{"compound": "reduced-density amorphous InGaZnO4 (ρ = 5.24 g cm⁻³)", "system": "24 In atoms, defect-free, quenched sample 6", "method": "r2SCAN meta-GGA", "remark": "such values missed their lab check, which had only other elements; a learned potential made the glass", "mean absolute ¹¹⁵In quadrupolar coupling constant C_Q over all sites [MHz]": 218, "mean abs(C_Q) of ¹¹⁵In (16 sites, In–O CN = 5) [MHz]": 238, "mean abs(C_Q) of ¹¹⁵In (8 sites, In–O CN = 6) [MHz]": 178}
{"compound": "amorphous In-Zn-O with In:Zn = 1:5", "system": "12 In atoms, defect-free, quenched sample 1", "method": "r2SCAN meta-GGA", "remark": "such values missed their lab check, which had only other elements; a learned potential made the glass", "mean absolute ¹¹⁵In quadrupolar coupling constant C_Q over all sites [MHz]": 193, "mean abs(C_Q) of ¹¹⁵In (8 sites, In–O CN = 5) [MHz]": 206, "mean abs(C_Q) of ¹¹⁵In (4 sites, In–O CN = 6) [MHz]": 166}